[r2SCAN+rVV10] ordered RaTe₀.₈Se₀.₂ in I4/m, no. 87: energy of formation = -2.0 eV/atom